First-principles data

- Ti2Zr3WC3 in P3m1: HSE12s+SOC theoretical bandgap 0.00 eV
- InGaPSb in Pmm2: HSE06 theoretical bandgap 0.55 eV
- RhSb in P63/mmc, No. 194: PBEsol theoretical bandgap 0.00 eV
- HgMg2Te4Zn in Pmm2, No. 25, biaxially strained by -0.8% in the (100) plane: r2SCAN+D3(BJ) theoretical bandgap 1.52 eV